Calculated properties

According to DFT-r2SCAN, Ru substituting for Co (site 4 of 4) in FeCo7Pt8 [C2/m] (1 in 21) has a length of lattice vector a of 8.395 angstrom, a lattice parameter b of 3.806 angstrom, a cell parameter along the c axis of 13.64 angstrom, an average nearest-neighbor distance at the 12-coordinate dopant site of 2.688 angstrom and a change in average atomic volume of 0.827 %.
At the DFT-r2SCAN level, Sr₈MgIn₂ [Immm] shows a length of lattice vector a of 5.763 angstrom, a lattice parameter b of 9.746 angstrom and a cell parameter along the c axis of 16.41 angstrom.